Simulation summary

Ta3Ga2 (space group P4/mbm, tetragonal), r2SCAN structure
functional: DFT (PBEsol)
average carrier speed at the Fermi level: 5.54 ×10⁵ m/s

bare Mo(110), Al atom (bonded to 4 Mo of the surface) of the adsorbed product of the step AlMe* → Al* + Me* (earlier: AlMe3 monomer dissociates at its bond to Me, then the fragment gives Me to the face), coverage 0.89 per nm²
functional: r²SCAN on r²SCAN+rVV10 geometries
remark: the product may have lower forms
Bader atomic charge q(Al) in the electronic ground state: 0.52 e
Bader charge of Al with the core hole (hole charge included): -0.42 e
Bader electrons gained by the adsorbate upon core-hole creation (overestimates the charge transfer): 1.92

non-crystalline Ga-Zn oxide of metal composition Ga:Zn = 2:1, Ga atom (bonded to 4 O at 1.83 to 1.90 Å) (the 2nd highest in coupling of 3 such), defect-free, quenched sample 1
functional: r²SCAN with semicore states
remark: such values missed their lab check; a learned potential made the glass; the sign means little, as η is near 1
⁷¹Ga C_Q: -11.4 MHz

the aqueous equilibrium [Fe(H2O)6]³⁺ ⇌ [Fe(OH)(H2O)5]²⁺ + H⁺
functional: LC-ωPBE-D3(BJ)/SMD//B3LYP-D4 with no outer waters and a literature proton hydration energy
remark: the same calculation in ωB97M-V/SMD missed its lab check; the method's mean absolute error on like measurements is 4.1 log units
acidity constant pK_a at 25 °C: -6.7

N adatom overlayer on Si-terminated WSi2(112) (tetragonal phase), 1.24 nm² cell
functional: optB88-vdW//rev-vdW-DF2
remark: not checked against measurements; the surface itself rearranges; may be far too high, as forms that rebuild the surface were set aside
adlayer formation energy per adsorbate at 12.1/nm², with gas-phase N2 as the reference state: -0.77 eV
adlayer formation energy per adsorbate at 12.9/nm², with gas-phase N2 as the reference state: -0.72 eV

β-Si3N4 (space group P63/m), C on N's site next to C on Si's site, charge +1, C1 symmetry, local vibrational mode: the highest of 4, in a phonon gap
functional: PBEsol at r²SCAN's lattice
remark: its lab check passed, but had no case like this; the structure may be metastable in r2SCAN
vibrational wavenumber in the harmonic approximation using a cell with 84 sites and a single k point: 805 cm-1

surface step HI* + O* → OH* + I* over Al-terminated Al3Ti(110)
functional: rev-vdW-DF2
iodine-hydrogen distance in the activated complex (bond being broken): 1.65 Å
forming H-O bond distance at the TS: 2.32 Å
abs(ν_imag) at the TS, rigid slab: 251 cm-1
net Bader charge of the adsorbate at the transition state: -1.69 e
zero-point energy correction to the forward activation energy: -0.01 eV

Cl2 adsorbate on non-crystalline SiO2 with an areal density of 4.1 Si-CH3 groups per nm², coverage 0.69 per nm², intact
functional: rev-vdW-DF2//r²SCAN+rVV10
remark: not checked against measurements; one small patch, and a learned potential made the glass; at best metastable, as a reacted form is lower in r2SCAN+rVV10
adsorption energy E_ads (negative = exothermic): -0.35 eV

gas-phase reaction Al(iPr-amd)I2 → Al(CH3)I2 + CH3CH(CH3)NC(CH3)NCHCH3, iPr-amd: N,N'-diisopropylacetamidinate
functional: rev-vdW-DF2//PBE0-D3(BJ)
remark: not checked against measurements
enthalpy change for the reaction at 298 K: 268.2 kJ/mol

one Cu atom on free-standing monolayer 1T-HfS2 with two S vacancies, one in each face and as close as they can be
functional: HSE06+rVV10 on r²SCAN+rVV10 geometries
remark: not checked against measurements
activation energy for penetration of the sheet from the site where it lands: 1.01 eV

Al(acac)(CH3)2 adsorbed on Al-terminated θ-CuAl2(001), acac: acetylacetonate
functional: r²SCAN+rVV10//rev-vdW-DF2
remark: the same calculation in rev-vdW-DF2 missed its lab check on binding energies
Gibbs free energy change on adsorption (harmonic) at 200 °C and 10 Pa: -0.40 eV
Gibbs free energy change on adsorption (harmonic) at 300 °C and 10 Pa: -0.06 eV
Gibbs free energy change on adsorption (harmonic) at 400 °C and 10 Pa: 0.27 eV

InGaZnO4 (space group R3m) with 6.25% Ta substitution on the In sublattice (7.7×10²⁰ cm⁻³), crystal with Ga and Zn in separate layers, periodic array of neutral dopants, at the undoped r2SCAN lattice, no spin-orbit coupling
functional: LAK on r²SCAN geometries
remark: the same calculation in HSE06 missed its lab check; the Fermi level is uncertain
EF relative to the VB edge: 3.298 eV
blue shift of the absorption edge: 1.343 eV

grain-boundary P in bcc W, S3 (111)[1-10] symmetric tilt boundary, one solute atom per 0.70 nm²
functional: DFT (r2SCAN)
remark: only its sign was checked against measurements
Rice-Wang change in cleavage work per impurity atom (negative when embrittling), impurity at its minimum-energy site on either cleaved surface: -0.86 eV
change in work of separation per unit area (solute at its most stable site on either fracture surface): -0.20 J/m2

beta-Ga2O3 (space group C2/m), interstitial Ge, in the lowest form on its migration path
functional: DFT (r2SCAN)
remark: a rival form or path lies close; not checked against measurements
relaxation volume at charge +2, Fermi level at the top of the valence band: 19.2 Å3
relaxation volume at charge +2, Fermi level at the bottom of the conduction band: 33.7 Å3

SiCl3F(ads) on CoSi2(111) with Si termination
functional: rev-vdW-DF2
remark: this method missed its lab check
E_ads (negative if bound): -0.39 eV
formation energy relative to HF(g), SiH4(g), HCl(g) and H2(g): -4.02 eV

activated complex of the gas-phase reaction in which SiHCl3 silylates TiF4 to yield Ti(SiCl3)F3 and HF, singlet path
functional: ωB97X-D3(BJ)
forming H–F bond length: 1.11 Å
Mayer bond order of the incipient H···F bond: 0.50

4-layer stack of InSe in AbbA CaaC AbbA BaaB stacking, sites lettered from the bottom, anions in capitals
functional: rev-vdW-DF2 with spin-orbit coupling
remark: not checked against measurements
mean electrostatic potential at the atomic positions in layer 2 referenced to that in layer 1 (bottom layer counted first): 31.7 mV
mean electrostatic potential at the atomic positions in layer 3 referenced to that in layer 2 (bottom layer counted first): -13.3 mV
mean electrostatic potential at the atomic positions in layer 4 referenced to that in layer 3 (bottom layer counted first): -20.8 mV

a Si vacancy near the interface of SiO2 on Si(001) under 1.5% biaxial tension, 7.6 Å into the Si from interface 1, at a site bonded to 4 Si
functional: HISS
remark: one site in one model; the same calculation in HSE06 missed its lab check
Hubbard U of the defect level, U_eff, with q = +1 as the middle charge state: 0.63 eV
Hubbard U of the defect level, U_eff, with q = 0 as the middle charge state: 0.34 eV

pair of neutral K and Mn atoms in vacuum, lowest electronic state found, relative to the separate atoms
functional: scalar-relativistic MP2
remark: not checked against measurements
pair potential V(r) at r = 1.8 Å: 5.494 eV
pair potential V(r) at r = 2.4 Å: 1.712 eV
pair potential V(r) at r = 2.6 Å: 1.009 eV
pair potential V(r) at r = 2.8 Å: 0.540 eV
pair potential V(r) at r = 3 Å: 0.247 eV
pair potential V(r) at r = 3.25 Å: 0.050 eV

wurtzite GaN (space group P63mc), interstitial O, charge -1, spin 1/2, about Cs symmetry, nucleus: Ga with 1 O at 1.80 Å and 3 N at 1.93 to 1.94 Å, 3.13 Å from the atom with the most spin
functional: r²SCAN on HSE06 geometries
remark: this charge is never the stable one; the isotropic part lacks core polarization; in a test radical the isotropic part was over 25% off the all-electron value
isotropic hyperfine parameter a(⁶⁹Ga): -35.4 MHz
anisotropic part (A∥ − a_iso)/2 of the ⁶⁹Ga hyperfine interaction: -1.59 MHz

an isolated pair of neutral C and Se atoms, lowest electronic state found, relative to the separate atoms
functional: scalar-relativistic ωB97M-V
remark: not checked against measurements
pair potential V(r) at r = 0.9 Å: 56.53 eV
pair potential V(r) at r = 1 Å: 31.63 eV
pair potential V(r) at r = 1.1 Å: 15.66 eV
pair potential V(r) at r = 1.2 Å: 5.755 eV
pair potential V(r) at r = 1.3 Å: -0.167 eV
pair potential V(r) at r = 1.4 Å: -3.519 eV

bare cobalt(0001), MoO2Cl2 adsorbed on a full inhibitor layer of aniline (bound by aniline → C6H6N* + ½ H2; 2.0 per nm²), less one molecule per cell,, 1.47 nm² cell, gas at 10 Pa
functional: transition-state theory on optB88-vdW//r²SCAN+rVV10
remark: not checked against measurements; with estimated vibrations
log₁₀ of the equilibrium fractional surface coverage of the undissociated molecule at 400 °C, reactions excluded: 0.0

acid hydrolysis of the Si–N bond in the silicon nitride cluster model Si(NHSiH3)2F-NHSiH3 by H3O⁺ in aqueous solution, 3 further explicit waters, etchant at 1 mol/L, associative path
functional: ωB97M-V/C-PCM//B3LYP-D4
remark: this method missed its lab check
free energy of adduct intermediate IM3 with respect to the isolated reactants at 25 °C: 2.6 kJ/mol
Gibbs free energy of the fourth transition state (Si-N bond cleavage) relative to the separated reactants at 25 °C: 18.4 kJ/mol
free energy of the product complex with respect to the isolated reactants at 25 °C: -36.2 kJ/mol

reaction Pt(MeCp)(CH3)* → Pt(MeCp)* + CH3* on Si-terminated PtSi(011) (axes b < a < c)
functional: RPBE//rev-vdW-DF2
transition-state energy relative to the adsorbed reactant: 0.19 eV